DFT results

1. Ba2 La1 O6 Ta1 (space group C2/m), (0 1 0)-oriented surface, 12.3 Å film: DFT (PBEsol) electron affinity 1.9 eV
2. C2 Na2 Pt1 (space group P-3m1), (11-20)-oriented surface, 4.5 Å film: SCAN electron affinity 2.0 eV
3. Zn3SSeTe (space group Cm), (010) surface, 6.1 Å film: DFT (PBE) ionization potential 5.6 eV
4. Ge4 Nb1 Re1 (space group C2/m), (1 0 0)-oriented surface, 12.4 Å film: MACE-MPA-0 (machine-learned potential) surface energy 0.9 J/m2
5. Al1 C1 Hf1 Nb1 (space group P-3m1), N on the C site (next to 6 Nb), 1 in 8: DFT-LDA density of states within about 0.4 eV of the Fermi level 0.360 states/eV per atom
6. RbSbF6 (rubidium hexafluoroantimonate) (space group R-3), (11-20)-oriented surface, 15.5 Å film: r2SCAN meta-GGA ionization potential 10.2 eV
7. Ba2 S1 Te1 (space group P4/mmm): DFT (PBEsol) density 4.852 g/cm³, mean distance to the nearest neighbour 3.336 Å, mean distance from S to its 6 nearest neighbours 3.337 Å, mean distance from Te to its 6 nearest neighbours 3.337 Å
8. S1 Se1 Zr1, 2D slab: DFT (PBEsol) calculated widest gap near the Fermi level 0.567 eV, calculated gap between filled and empty levels 0.567 eV
9. Ge2 Nb1 O8 Sc1 (space group I-4m2): mBJ calculated band gap 4.1 eV
10. Ge1 O4 Sn1 (space group Cmmm), (0 1 0)-oriented surface, 6.6 Å film: HSE06@PBE electron affinity 6.2 eV
11. defect chalcopyrite CdGa2Se4 (space group I-4), neutral Cd-on-Ga antisite (site 2 of 2), 35-atom cell: r2SCAN meta-GGA mean outward shift of the defect site's first shell of neighbours 0.199 Å, largest shift of a host atom 0.207 Å
12. 1T-SnSSe, 2D slab, 2 layers: PBE+D3(BJ) (remark: doubtful) electron affinity 5.5 eV
13. Lu1 Mg8 Rb2 Sb8 Y1 (space group C2/m): RPBE (remark: doubtful: it includes the strain energy of another functional's geometry) energy of mixing from RbMg4LuSb4 and RbMg4YSb4 in the P2/m structure 0.216 meV/atom
14. chalcopyrite magnesium silicon nitride, (1 1 0)-oriented surface, 8.2 Å film: HSE06@PBE electron affinity 2.5 eV
15. C3 Hf2 N1 Zr2 (space group R-3m), neutral N self-interstitial, 32-atom cell, from the pure elements: SevenNet-l3i5 (machine-learned potential) formation energy 2.1 eV
16. Ni1 Si2 Zr1 (space group Pmn21), (1 0 0)-oriented surface, 5.8 Å film: optB86b-vdW (remark: doubtful: it includes the strain energy of another functional's geometry) surface energy 1.7 J/m2